Formula, Space group, Case, Theory, Result
zinc-blende Si0.5Ge0.5, "F-43m, no. 216", "+2.4% biaxial strain in the (110) plane, other dimensions held", GFN1-xTB (tight binding), strain energy 13.76 meV atom⁻¹; average in-plane stress (tensile positive) 3.696 GPa
Al6 In1 N7, "R3m, no. 160", "+1% uniaxial strain along [0001], other dimensions held", SevenNet-0+D3(BJ) (machine-learned potential), strain energy 1.410 meV atom⁻¹; tension-positive uniaxial stress 4.017 GPa